Calculated properties

crystal & symmetry & method & calculated VBM–CBM gap [eV] \\
\hline
Br1 F6 K1 & R-3m & HSE06 hybrid DFT & 4.97 \\
F6 Tl1 V1 & R-3 & HSE06 hybrid DFT & 2.82 \\
B2 Pt3 & Pbcn & r2SCAN meta-GGA & 0.00 \\
Be4 Ga1 Rh1 & F-43m & GGA-PBE & 0.00 \\
Cl3 Ni1 Rb1 & P63/mmc & HSE06 hybrid DFT & 4.43 \\
Ag1 Sc1 Se6 Ti2 & P-31m & r2SCAN+D4 & 0.05 \\
Ba2 Cd1 O6 W1 & C2/m & HSE06 hybrid DFT & 4.69 \\
Cr2 O13 Ta4 & C2/m & GGA-PBE & 1.15 \\